With PBEsol+DMFT, we obtain for GaZnTiHf in I-4m2 a calculated VBM–CBM gap of 0.0 eV.